Simulation summary

Ti$_{3}$Sn (#221); r²SCAN+SOC (remark: doubtful: the average over energy may be far from the value at the Fermi level itself, and can even change the other way); electronic density of states near the Fermi level (within about 0.2 eV): 1.217 states/eV per atom